We ran HSE06 with independent particles on monoclinic BeZn3Al4Sb4Te4 [#6] and found that its electronic dielectric constant ε_∞ (HSE06, IPA) is 8.32 and its HSE06 absorption coefficient at 248 nm is 144.27 per μm.